DFT results

When NbWS3Te [P3m1, no. 156] (+1.6% (0001) biaxial strain) is calculated with r2SCAN meta-GGA, the N(E) within ~0.2 eV of EF is 0.465 states/eV per atom. We ran r2SCAN meta-GGA on Ti2Mo2CN [I-4m2, no. 119] and found that its N(E) within ~0.2 eV of EF is 0.804 states/eV per atom.